[r2SCAN+rVV10] CsRbBr₅Cl in P2₁, #4: atomic volume = 36 Å³ per atom